Calculated properties

* Cu2AlBiO6 (space group R3, No. 146): PBEsol (remark: without LO-TO splitting) highest phonon wavenumber at q = 0 (without LO–TO splitting) 560 cm⁻¹
* Sr3FeO (space group Pm-3m, No. 221): SevenNet-l3i5 (machine-learned potential) volume per atom 28 Å³ per atom
* InGaAl2N4 (space group Pmm2, No. 25): r²SCAN mass per unit volume 5.181 g/cm3, mean nearest-neighbor separation 1.936 Å, lattice parameter along the a axis 3.211 Å, b-axis length 6.463 Å, c 4.548 Å, mean distance d_avg of the 4 nearest atoms from the In site 2.131 Å
* α-BeSO4: PBEsol (remark: without LO-TO splitting) highest phonon wavenumber at q = 0 (without LO–TO splitting) 1114 cm⁻¹